First-principles data

| Compound | System | Theory | Remark | Result |
|---|---|---|---|---|
| Hf-site Si near the a-HfO$_{2}$/a-In$_{3}$GaZn$_{2}$O$_{8}$ interface | d = 0.2 Å from interface 1 into a-In$_{3}$GaZn$_{2}$O$_{8}$, local coordination 6 × O | hybrid DFT (HSE06) | one site in one model; a metastable level; the glass itself may hold the carrier; includes a wider rearrangement of the stack; this method missed its lab check | thermodynamic charge-state transition energy (+1/0) measured from the valence band top of amorphous In$_{3}$GaZn$_{2}$O$_{8}$ 0.41 eV; depth of the (+1/0) defect level below the conduction band edge of amorphous In$_{3}$GaZn$_{2}$O$_{8}$ 1.85 eV; thermodynamic charge-state transition energy (+1/0) measured from the valence band top of amorphous HfO$_{2}$ 0.82 eV; depth of the (+1/0) defect level below the conduction band edge of amorphous HfO$_{2}$ 4.74 eV |
| N on O's site near the interface of amorphous Al2O3 on amorphous In3GaZn2O8 | 5.3 Å into the amorphous Al2O3 from interface 1, at a site bonded to 4 Al | DFT (r2SCAN) | one site in one model; the same calculation in HSE06 missed its lab check | thermodynamic charge-state transition energy (+1/0) measured from the valence band top of amorphous In$_{3}$GaZn$_{2}$O$_{8}$ 0.43 eV |